KTaO3 in R-3, (10-11) surface, 13.6 Å film / DFT-PBEsol / electron affinity (EA): 1.61 eV
CuAsO2 in P-1, No. 2, 2D sheet, 1-layer slab / rVV10 / electron affinity (EA): 2.82 eV
ScSb3Se4Te2 in Cm, sheet, 1 layer / DFT-HSE06 (remark: doubtful) / electron affinity (EA): 4.60 eV
BiNa3O4 in P2/c, No. 13, (1 1 0) surface plane, 8.5 Å slab / r2SCAN+D3(BJ) (remark: doubtful: the cell's symmetry or starting geometry may have kept it from a lower structure) / electron affinity (EA): 4.33 eV